DFT results

r2SCAN run on cubic Lu₂Ge₂O₇, temp. 600 K finished: frequency below which heat is carried in 100 nm grains (50%) = 94 cm-1, frequency below which heat is carried in 100 nm grains (90%) = 416 cm-1